Calculated properties

formula, space group, theory, resistivity at 600 K by DMFT [μΩ cm], Seebeck coefficient at 600 K by DMFT [μV/K]
Fe₄Pt₅, I4/mmm, "r2SCAN+DMFT at 600 K with a fixed double counting, paramagnetic, with an assumed rate for phonons", 79, -11.4